r2SCAN+U run on trigonal NiAsO3 (P-31m) finished: density = 4.80 g/cc, energy relative to competing phases = 89 meV per atom